A (100)-oriented surface of B1 C1 Co1 Zr1 (P4/nmm, tetragonal) (slab thickness = 10.1 Å) was studied in vdW-DF3-opt1 (remark: doubtful: it includes the strain energy of another functional's geometry), where its surface energy γ equals 3.20 J m⁻².
Within PBEsol, a (10$\bar{1}$1)-oriented surface of AlB2-type CrB$_{2}$ (slab thickness = 3.9 Å) is found to have a surface energy γ of 2.08 J m⁻².
Within HSE06, TiF2 (Fm-3m) is found to have a magnetic moment per atom of 0.67 μB per atom.
Within HISS, aluminum on the zinc site (AlZn) in O4 Ti1 Zn2 (Fd$\bar{3}$m, cubic) (1 out of 8) is found to have a calculated largest spacing between adjacent energy levels near the Fermi level of 4.079 eV, a calculated HOMO-LUMO gap of 0.000 eV, a total spin magnetic moment of the cell of 1 Bohr magnetons and a maximum atom-resolved spin moment of 0.390 Bohr magnetons. Measurements on undoped O4 Ti1 Zn2 (cubic inverse spinel, Fd-3m) find an optical gap of 3.44 eV (direct Tauc plot, phase assigned within multiphase powder, diffuse reflectance Tauc plot).
The (100) surface of FeIr2Pt (I-4m2) (7.6 Å film) was studied in HSE06, where its density of states N(E) averaged over approximately E$_{F}$ ± 0.2 eV equals 0.480 states/eV per atom, its spin polarization around the Fermi energy equals 2.36 % and its maximum atom-resolved spin moment equals 3.631 Bohr magnetons.
Within optB86b-vdW, Ni1 Ru2 V1 (P4/mmm, tetragonal) is found to have a density of states N(E) averaged over approximately E$_{F}$ ± 0.4 eV of 0.847 states/eV per atom.
As1 Ba2 (I4/mmm, tetragonal) was studied in optB88-vdW, where its density of states N(E) averaged over approximately E$_{F}$ ± 0.2 eV equals 0.608 states/eV per atom.
Within PBEsol, B1 In1 Zr3 (Pm$\bar{3}$m, cubic) is found to have an incompressibility of 122 GPa.
Ag4Ta3NbO12 (Im-3m) was studied in r2SCAN+rVV10, where its calculated VBM–CBM gap equals 2.29 eV.
The (100) surface of BaAu2GaSi (P4/nmm) (6.8 Å film) was studied in r2SCAN, where its surface energy γ equals 0.78 J m⁻².
Within GAM, the (10-10) surface of Zr6RuIn (R-3) (9.3 Å film) is found to have a density of states N(E) averaged over approximately E$_{F}$ ± 0.2 eV of 1.235 states/eV per atom.
Within vdW-DF3-opt1, a (111)-oriented surface of Ni2 Si1 (Fm$\bar{3}$m, cubic) (slab thickness = 12.1 Å) is found to have a density of states N(E) averaged over approximately E$_{F}$ ± 0.2 eV of 0.471 states/eV per atom.